Calculated properties

1. Ba2Pt4InBi3 [P-4m2]: r2SCAN+rVV10 ε_1 at 633 nm -6.6, imaginary part of the dielectric constant at a wavelength of 633 nm 17
2. PdAgAu2 [P4/mmm, No. 123]: DFT-r2SCAN ε_1 at 633 nm -8.0, imaginary part of the dielectric constant at a wavelength of 633 nm 13
3. ZrV4B2 [Cmmm, No. 65]: DFT-r2SCAN ε_1 at 633 nm 3.0, imaginary part of the dielectric constant at a wavelength of 633 nm 21
4. Ca3Pd7Si4 [C2/m, No. 12]: DFT-r2SCAN ε_1 at 633 nm -4.2, imaginary part of the dielectric constant at a wavelength of 633 nm 16
5. YPt2 [Fd-3m]: DFT-r2SCAN ε_1 at 633 nm 13, imaginary part of the dielectric constant at a wavelength of 633 nm 36
6. SrPd2Ga3 [P6/mmm, No. 191]: DFT-r2SCAN ε_1 at 633 nm -8.5, imaginary part of the dielectric constant at a wavelength of 633 nm 8.7
7. BaCoZnGa2 [P4/mmm, No. 123]: DFT-r2SCAN ε_1 at 633 nm 13, imaginary part of the dielectric constant at a wavelength of 633 nm 24
8. Sc2Rh3In [P-3m1, No. 164]: DFT-r2SCAN ε_1 at 633 nm -3.2, imaginary part of the dielectric constant at a wavelength of 633 nm 14